[optB88-vdW//rev-vdW-DF2] elementary step CH2CHC(O)CCHC* + * → CHCHC(O)CCHC* + H* on Mo(110) (remark: not checked against measurements): ΔE_rxn (species adsorbed separately) = -0.47 eV
[GGA-PBEsol] Zn/Hf co-substituted GaN in the layered hexagonal phase, kept flat, with cation-site fractions of 12.5% and 12.5%, respectively, cell and ions relaxed to zero stress, single Ga36Zn6Hf6N48 SQS cell (remark: not checked against measurements): energy relative to the wurtzite phase = 295.7 meV per formula unit
[rev-vdW-DF2] NO-covered N-terminated ε-TaN(10-11) surface, 1.12 nm² surface supercell (remark: the surface itself rearranges; at best metastable in rev-vdW-DF2): work function of the adsorbate-covered surface at 6.3 per nm² = 6.11 eV, mean net charge per adsorbate from Bader analysis, coverage 6.3 per nm² = -1.25 e
[r²SCAN] Ge, substitutional O impurity (O_Ge), at the measured lattice, charge 0, atom: Ge with 1 O at 1.85 Å and 3 Ge at 2.44 to 2.56 Å, 1.9 Å from the defect: net Bader charge on Ge in the ground state = 0.58 e, Bader charge difference Δq of Ge (defective minus pristine crystal) = 0.58 e
[transition-state theory on optB88-vdW//r2SCAN+rVV10] TiN(100) (clean surface), MoF6 adsorbed on a full inhibitor layer of acetylacetone (enol) (bound by Hacac → C5H7O2* + ½ H2; 3.4 per nm²), less one molecule per cell,, 1.78 nm² supercell, gas pressure 10 Pa (remark: not checked against measurements; with estimated vibrations): base-10 logarithm of the equilibrium fractional coverage of the intact adsorbate at 400 °C, without reactions = 0.0
[PBE0-D3(BJ)//ωB97X-D3(BJ)] gas-phase dissociative electron attachment e⁻ + MoCpBr → MoBr + Cp⁻ (remark: not checked against measurements): thermochemical threshold at 0 K = 1.95 eV
[GGA-PBEsol] Ruddlesden–Popper (RP) compound Sr5Ti4O13, (001) film at +3% biaxial strain, space group Cmc21, the ideal Ruddlesden-Popper cell's axes a ≤ b, single domain at 0 K and fixed strain (remark: the same calculation in r2SCAN+rVV10 missed its lab check; the cell is polar, so this may be a frozen ferroelectric's response): smallest eigenvalue of the static dielectric tensor = 31.2, principal static dielectric constant ε2 (ε1 ≤ ε2 ≤ ε3) = 37.0, maximum principal static relative permittivity = 61.1
[LDA] wurtzite AlN with Zn on 8.33% of the cation sites and Zr on 8.33% of the cation sites, (0001) film at -2% biaxial strain, one quasi-random Al40Zn4Zr4N48 cell, single domain (remark: not checked against measurements): elastic stiffness C11 = 377 GPa, elastic stiffness C12 = 172 GPa, elastic stiffness C13 = 128 GPa, elastic stiffness C33 = 364 GPa, elastic stiffness C44 = 88 GPa
[PW6B95-D3(BJ)//ωB97X-D3(BJ)] intermediate of the gas-phase ligand exchange Mo(N(CH3)2)4 + Al(CH3)2Cl → Mo(N(CH3)2)3Cl + Al(N(CH3)2)(CH3)2, singlet, both breaking and forming bonds present (remark: not checked against measurements): enthalpy minus the summed enthalpies of the isolated reactants, all at 298 K = -135.4 kJ/mol
[r²SCAN] wurtzite ZnO with Mg on 16.7% of the cation sites, (0001) film at +3% biaxial strain, one quasi-random Zn40Mg8O48 cell, single domain (remark: not checked against measurements): elastic stiffness C11 = 196 GPa, elastic stiffness C12 = 108 GPa, elastic stiffness C13 = 101 GPa, elastic stiffness C33 = 142 GPa, elastic stiffness C44 = 48 GPa
[optB88-vdW//rev-vdW-DF2] step in which adsorbed CH3CH2C(O)CHCCHC and adsorbed O react to give adsorbed CH3CH2C(O)CHCCC and adsorbed OH on Ir(211) (remark: not checked against measurements): ΔE_rxn (species adsorbed separately) = 0.44 eV
[r2SCAN+rVV10//rev-vdW-DF2] Rh(acac)(cod) adsorbed on Rh(111) precovered with 10.2 H per nm², 1.57 nm² cell, acac: acetylacetonate, cod: 1,5-cyclooctadiene (remark: the same calculation in rev-vdW-DF2 missed its lab check on clean surfaces; the slab's lower magnetic state isn't used): binding energy to the surface (negative if bound) = -3.02 eV, shift in adsorption energy vs. the clean surface (positive if weaker) = 0.36 eV